Computed values

HSE06 predicts that ordered GeS$_{0.2}$Se$_{0.2}$Te$_{0.6}$(010) [Cm] (6.2 Å slab) has a calculated E$_{gap}$ of 1.1 eV.
revTPSS gives Cs$_{2}$KScH$_{6}$ [Fm$\bar{3}$m] (remark: doubtful: it includes the strain energy of another functional's geometry) a ΔE$_{f}$ of -0.4 eV/atom.